According to HSE06 with r²SCAN's spin-orbit shift, a vertical phosphorene/MoSe2 heterostructure of monolayers has a calculated band gap of MoSe2 of 1.79 eV and a calculated band gap of phosphorene of 1.55 eV.

At the r²SCAN+rVV10 level, cubic Ca3SnO (110) deposited on cubic CdS (110) shows an ideal work of separation of 1.29 J m-2, a minimum atom–atom distance between film and substrate of 2.57 Å and an interface dipole of -2.32 eV.

According to r²SCAN+rVV10, trigonal PtSe2 (0001) deposited on tetragonal CuGaS2 (101) has a minimum atom–atom distance between film and substrate of 2.39 Å and an interface dipole of -0.175 eV.

According to r²SCAN+rVV10 with HSE06 band edges, monolayer SnSe on Zn(10-10) (remark: this method failed a lab check: a barrier's change between two contacts, against spectra) has a Schottky barrier to the conduction band of 0.762 eV and a Schottky barrier to the valence band of 0.783 eV.

According to r²SCAN+rVV10, R-3c AlF3(01-12) on P-3m1 BaMg2Bi2(10-11), fit 3 has an ideal work of separation of 0.544 J m-2, a minimum atom–atom distance between film and substrate of 1.96 Å and an interface dipole of 0.511 eV.

According to r²SCAN, NaCl-type protactinium carbide has a shear modulus μ of 85 GPa and an E of 220 GPa.

According to r²SCAN+rVV10, hexagonal MnAs (10-11) deposited on ε-GaSe (0001) (remark: this method failed a lab check: work of separation) has an ideal work of separation of 0.325 J m-2.

According to r²SCAN+rVV10, orthorhombic RuAs2 (010) deposited on trigonal Mg3Nb6O11 (0001) has an ideal work of separation of 1.25 J m-2, a minimum atom–atom distance between film and substrate of 2.73 Å and an interface dipole of 1.73 eV.

At the r²SCAN+rVV10 level, fcc Ag (100) deposited on tetragonal Ta2B (001) shows an ideal work of separation of 3.33 J m-2, a minimum atom–atom distance between film and substrate of 2.80 Å and a contact potential Vc of -0.697 eV.

At the r²SCAN+rVV10 with HSE06 band edges level, a vertical MoTe2/Mo0.25W0.75Se2 heterostructure of monolayers shows a conduction-band edge of MoTe2 above that of Mo0.25W0.75Se2 of -0.128 eV.

According to r²SCAN+rVV10, cubic CdSe (110) deposited on orthorhombic Si2CN4 (100) has an ideal work of separation of 0.511 J m-2, a minimum atom–atom distance between film and substrate of 2.21 Å and an interface dipole of 0.203 eV.

At the r²SCAN+rVV10 with HSE06 band edges level, the zinc-blende ZnTe (110)/cubic NaBr (100) heterojunction shows a valence-band edge of ZnTe above that of NaBr of 2.26 eV and a conduction-band edge of ZnTe above that of NaBr of -1.05 eV.

According to r²SCAN, the (103) surface of YCu6Ge2 (P4/mmm) has a γ_surf of 1.26 J m-2.

According to r²SCAN+rVV10, Pnma PdGe(111) on P6/mmm SrPd5(10-10) has an ideal work of separation of 3.44 J m-2, a minimum atom–atom distance between film and substrate of 2.36 Å and a contact potential Vc of -0.607 eV.

According to HSE06 + SOC, the Al0.0625Ga0.9375As–In0.375Al0.625As0.25P0.75 heterointerface (substrate: AlAs0.625Sb0.375(001)) has a conduction-band edge of In0.375Al0.625As0.25P0.75 above that of Al0.0625Ga0.9375As of 0.313 eV, a valence-band edge of Al0.0625Ga0.9375As above that of In0.375Al0.625As0.25P0.75 of 0.615 eV, a calculated band gap of Al0.0625Ga0.9375As of 0.840 eV and a calculated band gap of In0.375Al0.625As0.25P0.75 of 1.77 eV.

At the r²SCAN level, Ba2Bi2O5 (P2_1/c, monoclinic) shows a crystallographic density Dx of 7.56 g/cm^3, a signed distance to the hull of all other phases (positive above) of -21 meV/atom and an atomisation energy per atom of 4.63 eV atom⁻¹.